* NiSi in Pnma, free-standing 1.07 nm diameter [001] nanowire, 42 atoms per repeat, as Ni21Si21: RPBE on rescaled r2SCAN geometries (remark: partly reconstructed from the ideal cut) N(E_F) 0.516 states/(eV atom)
* Cu in Fm-3m, suspended (100)-oriented film, 0.72 nm in thickness,, 4 layers of atoms, upper face decorated with ordered chlorine adatoms at an areal density of 7.8 nm⁻²: PBEsol on rescaled r2SCAN geometries DOS(E_F) normalised by the number of atoms in the conductor 0.362 states/(eV atom)